First-principles data

At the PBEsol level, C1 N1 Ta2 [P3m1, No. 156] shows a density of states within about 0.2 eV of the Fermi energy of 0.571 states/eV per atom.